{"formula": "cubic perovskite TaNaO3", "case": "at 16 GPa", "xc": "PBE", "remark": "doubtful", "effective mass of electrons [m_0]": 0.40}
{"formula": "51R-SiC", "lab value": "SiC (α, P63mc): electron mass = 0.6 m_e (averaged effective mass)", "xc": "r2SCAN", "effective mass of electrons [m_0]": 0.47}
{"formula": "rhombohedral AlBN2", "sg": "R3m, No. 160", "xc": "LDA", "effective mass of electrons [m_0]": 0.41}
{"formula": "orthorhombic VLiK2S4", "sg": "Fddd, No. 70", "xc": "LDA", "effective mass of electrons [m_0]": 1.40}
{"formula": "β-Si3N4", "case": "+1% biaxial strain in the (10-10) plane", "lab value": "Si3N4 (amorphous): electron mass = 0.5 m_e (film, approximate value)", "xc": "PBE+D3(BJ)", "effective mass of electrons [m_0]": 0.50}
{"formula": "tetragonal NbYO4", "sg": "P-4m2, No. 115", "case": "at 8 GPa", "xc": "PBE", "remark": "doubtful", "effective mass of electrons [m_0]": 0.62}
{"formula": "anatase TiO2", "case": "+1% biaxial strain in the (110) plane, other dimensions held", "lab value": "unstrained TiO2 (anatase, I41/amd): electron mass = 1 m_e (smallest effective mass, slightly oxygen-deficient)", "xc": "RPBE", "effective mass of electrons [m_0]": 0.63}
{"formula": "SnGeSeTe", "sg": "P4mm", "xc": "r2SCAN", "remark": "doubtful: the gap is so narrow that the bands may be inverted", "effective mass of electrons [m_0]": 0.14}